DFT (r2SCAN) gives a niobium dopant on a tin site in L12 Ni3Sn (1 in 8) a density of states within about 0.4 eV of the Fermi level of 0.606 states/eV per atom. SG4 predicts that a boron dopant on a carbon site (site 4 of 4) in ordered Ta0.875Nb0.125C (P2/m) (1 in 16) has a density of states within about 0.4 eV of the Fermi level of 0.315 states/eV per atom. vdW-DF-cx gives BaMg2AgSi (I4mm) a density of states within about 0.4 eV of the Fermi level of 0.447 states/eV per atom. hybrid DFT (HSE06) gives neutral antisite indium on the ruthenium sublattice in Y6RuIn2 (P-62m) (54-atom cell) a density of states within about 0.4 eV of the Fermi level of 0.945 states/eV per atom. TM gives La2In (Pnma) a density of states within about 0.4 eV of the Fermi level of 1.148 states/eV per atom. DFT (r2SCAN) predicts that an indium dopant on a germanium site in Mn2PtGe (P4/mmm) (1 in 8) has a density of states within about 0.4 eV of the Fermi level of 0.519 states/eV per atom, a spin polarisation near the Fermi level of -2.69 %, a net spin moment of the cell of 63.39 μB and a largest spin moment on one atom of 3.998 μB. vdW-DF-cx gives a bismuth dopant on a selenium site (site 3 of 7) in TiMo3Se7Te (P1) (1 in 14) a density of states within about 0.4 eV of the Fermi level of 0.546 states/eV per atom. r2SCAN+SOC predicts that a neutral titanium vacancy in CaTiIr2Ge (I-4m2) (25-atom cell) has a density of states within about 0.4 eV of the Fermi level of 0.558 states/eV per atom. hybrid DFT (HSE06) gives MgRh2 (Fd-3m) a density of states within about 0.4 eV of the Fermi level of 0.584 states/eV per atom, a shear modulus (Hill average) of 68.91 GPa, a Young's modulus (Hill average) of 181.7 GPa, an elastic constant C11 of 233.4 GPa, an elastic constant C12 of 133.4 GPa and an elastic constant C44 of 85.42 GPa. DFT (r2SCAN) predicts that ZrSnSe4 (P-1) has a density of states within about 0.4 eV of the Fermi level of 0.241 states/eV per atom. r2SCAN+D3(BJ) predicts that an oxygen dopant on a carbon site in MAX-phase Ti2GaC (1 in 8) has a density of states within about 0.4 eV of the Fermi level of 0.358 states/eV per atom. DFT (PBEsol) gives a tantalum dopant on a niobium site (next to 6 C) in Nb2W4C3N3 (P3m1) (25% Ta) a density of states within about 0.4 eV of the Fermi level of 0.269 states/eV per atom. DFT (r2SCAN) predicts that a cadmium dopant on a magnesium site in MgRhGa (P31m) (1 in 9) has a density of states within about 0.4 eV of the Fermi level of 0.360 states/eV per atom. DFT (r2SCAN) predicts that a sulfur dopant on a nitrogen site (site 1 of 3) in HfZrCN (P3m1) (1 in 9) has a density of states within about 0.4 eV of the Fermi level of 0.227 states/eV per atom. AM05 gives ordered Ba0.5Ca0.5 (R-3m) a density of states within about 0.4 eV of the Fermi level of 1.317 states/eV per atom. DFT-LDA gives Pb4Se3 (C2/m) a density of states within about 0.4 eV of the Fermi level of 0.359 states/eV per atom.